{"formula": "gas-phase dissociative ionization e⁻ + Hf(EtCp)(NMe2)2 → Hf(EtCp)(NMe2)⁺ (rearranged) + NMe2 + 2 e⁻", "xc": "B2GP-PLYP-D3(BJ)//ωB97X-D3(BJ)", "remark": "not checked against measurements", "thermochemical threshold energy at 0 K [eV]": 9.14}
{"formula": "Cp adsorbed on Al/Ni-terminated NiAl(110)", "xc": "rev-vdW-DF2", "remark": "this method missed its lab check", "formation energy (against CH4(g) and H2(g)) [eV]": 5.38}